* La<sub>2</sub>(CN<sub>2</sub>)<sub>3</sub> in C2/m: r2SCAN meta-GGA net magnetization 0.00 μB/atom
* GaCr<sub>3</sub>O<sub>6</sub> in R3: GGA-PBE crystal density 5.40 g cm⁻³, ΔE vs. competing phases 32 meV atom⁻¹, atomisation energy per atom 5.28 eV per atom
* SrVOF<sub>5</sub> in P1: r2SCAN+rVV10 ΔE<sub>f</sub> -3.46 eV per atom
* Rb<sub>2</sub>KScAs<sub>2</sub>O<sub>6</sub> in P-3m1: r2SCAN meta-GGA crystal density 4.09 g cm⁻³, ΔE vs. competing phases 5 meV atom⁻¹, atomisation energy per atom 4.58 eV per atom
* MgBe<sub>2</sub>P<sub>2</sub> in P-3m1: HSE06 hybrid DFT net magnetization 0.00 μB/atom
* Heusler ScCu2Ga in Fm-3m: GGA-PBE net magnetization 0.00 μB/atom
* Co2O3 in R-3: r2SCAN+U ΔE<sub>f</sub> -1.09 eV per atom
* Rh2Sb in Fm-3m: GGA-PBEsol full-QHA α<sub>V</sub>/3 at 300 K (PBEsol) 7.8 10⁻⁶/K, proportion of the expansion from γ > 0 modes offset by γ < 0 modes at 300 K in PBEsol 0.0 %